Task: estimate the HSE06 result for Fe$_2$OF$_2$ (C2/c, no. 15).
Answer: highest Fe on-site moment magnitude within atom-centered spheres 3.41 μB

Task: estimate the r2SCAN result for VCoRuZn (F-43m).
Answer: interband contribution to ε$_2$ at 0.5 eV 45, interband contribution to ε$_2$ at 0.75 eV 37, interband contribution to ε$_2$ at 1 eV 36, interband contribution to ε$_2$ at 1.25 eV 41, interband contribution to ε$_2$ at 1.5 eV 39 and interband contribution to ε$_2$ at 2 eV 48

Task: estimate the r2SCAN+rVV10 result for InTlNa$_2$Cl$_6$ (R3, no. 146).
Answer: formation enthalpy -1.7 eV/atom

Task: estimate the r2SCAN+rVV10 result for PdBi$_2$F$_8$ (C2/m, no. 12).
Answer: magnitude of m$_s$(Pd) with SOC 1.42 μB